Computed values

| Formula | Symmetry | System | Method | Remark | (+1/0) transition level above the bulk valence band maximum for the defect at the dislocation core [eV] |
|---|---|---|---|---|---|
| Si | Fd-3m | Bi on Si's site at the 90° Shockley partial, Burgers vector 1/6⟨112⟩, line along ⟨110⟩, glide plane (111), core structure: glide set, with the single-period reconstruction, one defect per 15.4 Å of line | r²SCAN | not checked against measurements | 0.55 |